Simulation summary

Compound	Space group	Functional	Electron density-of-states effective mass [m_e]	Electron effective density of states (Nc) at 300 K [cm^-3]	Energy separation between the two lowest conduction bands [eV]	Effective hole mass [m_e]	Density-of-states mass md* for holes [m_e]	VB effective density of states at 300 K [cm^-3]
ordered Cs0.75Na0.25Pb	Cmcm	r2SCAN	0.46	7.8e+18	0.19	0.53	2.4	9.5e+19